DFT results

| Compound | Space group | Case | Theory | Result |
|---|---|---|---|---|
| V2TaGe6 | C222 | - | optB86b-vdW | DOS within ~0.4 eV of EF 0.461 states/eV per atom |
| MgPbSnS3 | P3m1 | neutral Mg vacancy, 24-atom cell | hybrid DFT (HSE06) | mean outward NN displacement Δr around the defect 0.231 Å; displacement d_max of the most displaced host atom 0.315 Å |